Formula & Case & Functional & Remark & Result \\
\hline
nickel–arsenic neutral-atom pair in isolation & lowest state found, head-on (180° c.m. scattering), c.m. energies & scalar-relativistic Hartree-Fock & not checked against measurements & distance of closest approach at 3 eV 1.852 Å; distance of closest approach at 10 eV 1.538 Å; distance of closest approach at 30 eV 1.267 Å; distance of closest approach at 100 eV 1.004 Å; distance of closest approach at 300 eV 0.787 Å; distance of closest approach at 1000 eV 0.563 Å \\
zinc–bismuth neutral-atom pair in isolation & lowest state found, head-on (180° c.m. scattering), c.m. energies & scalar-relativistic PBE0 & not checked against measurements; lacks spin-orbit coupling, which matters here & distance of closest approach at 1 eV 2.166 Å; distance of closest approach at 3 eV 1.955 Å; distance of closest approach at 10 eV 1.692 Å; distance of closest approach at 30 eV 1.436 Å; distance of closest approach at 100 eV 1.161 Å \\
nitrogen–bromine neutral-atom pair in isolation & lowest state found, head-on (180° c.m. scattering), c.m. energies & scalar-relativistic PBE0 & not checked against measurements & distance of closest approach at 1000 eV 0.3986 Å; distance of closest approach at 3000 eV 0.2518 Å \\
germanium–molybdenum neutral-atom pair in isolation & lowest state found, head-on (180° c.m. scattering), c.m. energies & scalar-relativistic LDA & not checked against measurements & distance of closest approach at 1 eV 1.768 Å; distance of closest approach at 3 eV 1.698 Å; distance of closest approach at 10 eV 1.550 Å; distance of closest approach at 30 eV 1.350 Å; distance of closest approach at 100 eV 1.086 Å; distance of closest approach at 300 eV 0.843 Å \\
an isolated pair of neutral Ti atoms & lowest electronic state found, head-on collision, by centre-of-mass energy & scalar-relativistic r2SCAN & not checked against measurements & distance of closest approach at 300 eV 0.695 Å; distance of closest approach at 1000 eV 0.4897 Å; distance of closest approach at 3000 eV 0.3281 Å \\
fluorine–arsenic neutral-atom pair in isolation & lowest state found, head-on (180° c.m. scattering), c.m. energies & scalar-relativistic LDA & not checked against measurements & distance of closest approach at 1000 eV 0.4184 Å; distance of closest approach at 3000 eV 0.2732 Å \\
xenon–hafnium neutral-atom pair in isolation & lowest state found, head-on (180° c.m. scattering), c.m. energies & scalar-relativistic r2SCAN & not checked against measurements & distance of closest approach at 300 eV 1.006 Å; distance of closest approach at 1000 eV 0.747 Å; distance of closest approach at 3000 eV 0.551 Å \\
magnesium–rhodium neutral-atom pair in isolation & lowest state found, head-on (180° c.m. scattering), c.m. energies & scalar-relativistic PBE0 & not checked against measurements & distance of closest approach at 1000 eV 0.507 Å; distance of closest approach at 3000 eV 0.3374 Å \\
an isolated pair of neutral N and Rb atoms & lowest electronic state found, head-on collision, by centre-of-mass energy & scalar-relativistic r2SCAN & not checked against measurements & distance of closest approach at 1000 eV 0.4079 Å; distance of closest approach at 3000 eV 0.2601 Å \\
argon–ruthenium neutral-atom pair in isolation & lowest state found, head-on (180° c.m. scattering), c.m. energies & scalar-relativistic PBE0 & not checked against measurements & distance of closest approach at 1000 eV 0.563 Å; distance of closest approach at 3000 eV 0.3852 Å \\
technetium–lanthanum neutral-atom pair in isolation & lowest state found, head-on (180° c.m. scattering), c.m. energies & scalar-relativistic CCSD(T) & not checked against measurements & distance of closest approach at 3000 eV 0.517 Å \\
an isolated pair of neutral O and P atoms & lowest electronic state found, head-on collision, by centre-of-mass energy & scalar-relativistic r2SCAN & not checked against measurements & distance of closest approach at 1 eV 1.142 Å; distance of closest approach at 3 eV 1.112 Å; distance of closest approach at 10 eV 1.037 Å; distance of closest approach at 30 eV 0.918 Å; distance of closest approach at 100 eV 0.737 Å; distance of closest approach at 300 eV 0.513 Å \\
hydrogen–neon neutral-atom pair in isolation & lowest state found, head-on (180° c.m. scattering), c.m. energies & scalar-relativistic LDA & not checked against measurements & distance of closest approach at 1 eV 1.328 Å; distance of closest approach at 3 eV 0.990 Å; distance of closest approach at 10 eV 0.659 Å; distance of closest approach at 30 eV 0.4723 Å; distance of closest approach at 100 eV 0.3111 Å; distance of closest approach at 300 eV 0.1885 Å \\
phosphorus–thallium neutral-atom pair in isolation & lowest state found, head-on (180° c.m. scattering), c.m. energies & scalar-relativistic PBE0 & not checked against measurements; lacks spin-orbit coupling, which matters here & distance of closest approach at 1 eV 1.931 Å; distance of closest approach at 3 eV 1.800 Å; distance of closest approach at 10 eV 1.590 Å; distance of closest approach at 30 eV 1.352 Å; distance of closest approach at 100 eV 1.074 Å \\
technetium–osmium neutral-atom pair in isolation & lowest state found, head-on (180° c.m. scattering), c.m. energies & scalar-relativistic MP2 & not checked against measurements; lacks spin-orbit coupling, which matters here & distance of closest approach at 30 eV 1.367 Å \\
titanium–rhodium neutral-atom pair in isolation & lowest state found, head-on (180° c.m. scattering), c.m. energies & scalar-relativistic r2SCAN & not checked against measurements; r2SCAN's free Ti atom has a configuration that isn't the lowest in CCSD(T) & distance of closest approach at 1 eV 1.523 Å; distance of closest approach at 3 eV 1.478 Å; distance of closest approach at 10 eV 1.373 Å; distance of closest approach at 30 eV 1.219 Å; distance of closest approach at 100 eV 1.003 Å \\
sulfur–lanthanum neutral-atom pair in isolation & lowest state found, head-on (180° c.m. scattering), c.m. energies & scalar-relativistic Hartree-Fock & not checked against measurements & distance of closest approach at 1000 eV 0.584 Å; distance of closest approach at 3000 eV 0.3952 Å \\
aluminum–ruthenium neutral-atom pair in isolation & lowest state found, head-on (180° c.m. scattering), c.m. energies & scalar-relativistic Hartree-Fock & not checked against measurements & distance of closest approach at 1000 eV 0.515 Å; distance of closest approach at 3000 eV 0.3452 Å \\
cadmium–iodine neutral-atom pair in isolation & lowest state found, head-on (180° c.m. scattering), c.m. energies & scalar-relativistic r2SCAN & not checked against measurements & distance of closest approach at 1 eV 2.117 Å; distance of closest approach at 3 eV 1.998 Å; distance of closest approach at 10 eV 1.781 Å; distance of closest approach at 30 eV 1.530 Å; distance of closest approach at 100 eV 1.242 Å; distance of closest approach at 300 eV 0.995 Å \\
ruthenium–osmium neutral-atom pair in isolation & lowest state found, head-on (180° c.m. scattering), c.m. energies & scalar-relativistic Hartree-Fock & not checked against measurements & distance of closest approach at 300 eV 0.953 Å; distance of closest approach at 1000 eV 0.726 Å; distance of closest approach at 3000 eV 0.533 Å \\
chlorine–zirconium neutral-atom pair in isolation & lowest state found, head-on (180° c.m. scattering), c.m. energies & scalar-relativistic MP2 & not checked against measurements; less sure, as one determinant describes the pair poorly & distance of closest approach at 1 eV 1.726 Å; distance of closest approach at 3 eV 1.666 Å \\
sulfur–bismuth neutral-atom pair in isolation & lowest state found, head-on (180° c.m. scattering), c.m. energies & scalar-relativistic Hartree-Fock & not checked against measurements & distance of closest approach at 300 eV 0.867 Å; distance of closest approach at 1000 eV 0.620 Å; distance of closest approach at 3000 eV 0.4307 Å \\
yttrium–silver neutral-atom pair in isolation & lowest state found, head-on (180° c.m. scattering), c.m. energies & scalar-relativistic MP2 & not checked against measurements & distance of closest approach at 3000 eV 0.4811 Å \\
an isolated pair of neutral Y and Zr atoms & lowest electronic state found, head-on collision, by centre-of-mass energy & scalar-relativistic MP2 & not checked against measurements & distance of closest approach at 1 eV 1.893 Å; distance of closest approach at 3 eV 1.813 Å; distance of closest approach at 30 eV 1.434 Å; distance of closest approach at 100 eV 1.162 Å; distance of closest approach at 300 eV 0.909 Å; distance of closest approach at 1000 eV 0.648 Å \\
strontium–niobium neutral-atom pair in isolation & lowest state found, head-on (180° c.m. scattering), c.m. energies & scalar-relativistic r2SCAN & not checked against measurements & distance of closest approach at 1000 eV 0.647 Å; distance of closest approach at 3000 eV 0.4638 Å \\
phosphorus–xenon neutral-atom pair in isolation & lowest state found, head-on (180° c.m. scattering), c.m. energies & scalar-relativistic r2SCAN & not checked against measurements & distance of closest approach at 1 eV 2.666 Å; distance of closest approach at 3 eV 2.084 Å; distance of closest approach at 10 eV 1.740 Å; distance of closest approach at 30 eV 1.455 Å; distance of closest approach at 100 eV 1.127 Å; distance of closest approach at 300 eV 0.830 Å \\
rubidium–zirconium neutral-atom pair in isolation & lowest state found, head-on (180° c.m. scattering), c.m. energies & scalar-relativistic CCSD(T) & not checked against measurements & distance of closest approach at 1000 eV 0.639 Å; distance of closest approach at 3000 eV 0.459 Å \\
nickel–tantalum neutral-atom pair in isolation & lowest state found, head-on (180° c.m. scattering), c.m. energies & scalar-relativistic PBE0 & not checked against measurements; lacks spin-orbit coupling, which matters here & distance of closest approach at 1 eV 1.701 Å; distance of closest approach at 3 eV 1.618 Å; distance of closest approach at 10 eV 1.461 Å; distance of closest approach at 30 eV 1.277 Å; distance of closest approach at 100 eV 1.053 Å \\
an isolated pair of neutral Sc atoms & lowest electronic state found, head-on collision, by centre-of-mass energy & scalar-relativistic r2SCAN & not checked against measurements & distance of closest approach at 1 eV 1.794 Å; distance of closest approach at 3 eV 1.667 Å; distance of closest approach at 10 eV 1.459 Å; distance of closest approach at 30 eV 1.222 Å; distance of closest approach at 100 eV 0.939 Å; distance of closest approach at 300 eV 0.711 Å \\
nitrogen–molybdenum neutral-atom pair in isolation & lowest state found, head-on (180° c.m. scattering), c.m. energies & scalar-relativistic ωB97M-V & not checked against measurements & distance of closest approach at 1000 eV 0.4194 Å; distance of closest approach at 3000 eV 0.2721 Å \\
neon–chromium neutral-atom pair in isolation & lowest state found, head-on (180° c.m. scattering), c.m. energies & scalar-relativistic PBE0 & not checked against measurements & distance of closest approach at 1000 eV 0.4019 Å; distance of closest approach at 3000 eV 0.2506 Å \\
iodine–bismuth neutral-atom pair in isolation & lowest state found, head-on (180° c.m. scattering), c.m. energies & scalar-relativistic MP2 & not checked against measurements; lacks spin-orbit coupling, which matters here & distance of closest approach at 1 eV 2.197 Å; distance of closest approach at 3 eV 2.096 Å; distance of closest approach at 10 eV 1.897 Å; distance of closest approach at 30 eV 1.644 Å; distance of closest approach at 100 eV 1.331 Å \\